{"compound": "GaAsHCl", "space_group": "P3m1", "method": "DFT-HSE06", "computed energy band gap [eV]": 2.23}
{"compound": "AlTeF", "space_group": "Pbca", "method": "r²SCAN+rVV10", "computed energy band gap [eV]": 3.48}
{"compound": "Tl2In4Ga4Te19", "space_group": "P-4", "method": "DFT-r2SCAN", "computed energy band gap [eV]": 1.20}
{"compound": "HfNbRe2", "space_group": "Fm-3m", "method": "r²SCAN+rVV10", "computed energy band gap [eV]": 0.00}
{"compound": "LaIrB", "space_group": "P21/c", "method": "DFT-PBEsol", "computed energy band gap [eV]": 0.00}
{"compound": "Cu5S2Cl3", "space_group": "Cm", "method": "DFT-r2SCAN", "computed energy band gap [eV]": 0.00}
{"compound": "B2 LuIr", "space_group": "Pm-3m", "method": "DFT-r2SCAN", "computed energy band gap [eV]": 0.00}
{"compound": "NiGeO3", "space_group": "P21/c", "method": "r²SCAN+U", "computed energy band gap [eV]": 2.80}
{"compound": "RhNbO4", "space_group": "I41md", "method": "DD-RSH-CAM with spin-orbit coupling", "computed energy band gap [eV]": 3.03}
{"compound": "AlSBr", "space_group": "P213", "method": "DFT-r2SCAN", "computed energy band gap [eV]": 3.88}
{"compound": "SbClF6", "space_group": "C2/m", "method": "DFT-HSE06", "computed energy band gap [eV]": 4.15}
{"compound": "CsGaTe2", "space_group": "C2/c", "method": "HSEsol", "computed energy band gap [eV]": 2.17}
{"compound": "InAl2Sb3", "space_group": "Imm2", "method": "r²SCAN+rVV10", "computed energy band gap [eV]": 1.29}
{"compound": "GaPON2", "space_group": "C2/m", "method": "DFT-HSE06", "computed energy band gap [eV]": 3.41}
{"compound": "Sc3InS6", "space_group": "R3", "method": "DFT-HSE06", "computed energy band gap [eV]": 2.40}
{"compound": "Ag2Hg2AsI2Br", "space_group": "P-4m2", "method": "DFT-HSE06", "computed energy band gap [eV]": 1.09}